Calculated properties

Compound; Space group; System; Functional; Result
Cu1 O1; -; 2D sheet; LDA; "density of states within about 0.4 eV of the Fermi energy 0.443 states/eV per atom; mean in-plane stiffness (2D Young's modulus) 89.11 N/m"
Ca1 Ga2; P6_3/mmc, #194; -; PBE; density of states within about 0.4 eV of the Fermi energy 0.167 states/eV per atom
Al1 As1 Ga1 N1; Cm, #8; ordering with Cm symmetry, 58% of pairs unlike; PBEsol; "density of states within about 0.4 eV of the Fermi energy 0.055 states/eV per atom; energy per atom referenced to the Pm atomic arrangement -0.892 meV/atom"
P; Cmce, #64; at a pressure of 2 GPa; PBE+D3(BJ); density of states within about 0.4 eV of the Fermi energy 0.123 states/eV per atom
Ge2 Pb1 Sn1 Te5; P3m1, #156; ordering with P3m1 symmetry, 20% of pairs unlike; PBE; density of states within about 0.4 eV of the Fermi energy 0.474 states/eV per atom
VSi5C6; P-4m2; +2.25% uniaxial strain along [001]; GFN1-xTB (tight binding); "density of states within about 0.4 eV of the Fermi energy 0.392 states/eV per atom; strain energy per atom 3.259 meV/atom; tension-positive uniaxial stress 4.120 GPa"
Cu1 Mn6 Pt5; Pmmm, #47; under biaxial strain of -2.4% in the (010) plane; PBEsol; "density of states within about 0.4 eV of the Fermi energy 0.639 states/eV per atom; spin polarization around the Fermi energy -18.04 %; highest spin magnetic moment among all atomic sites 3.905 μB"
Al6 Ni3 Pt1 Rh2; Pmm2, #25; -; r²SCAN; density of states within about 0.4 eV of the Fermi energy 0.426 states/eV per atom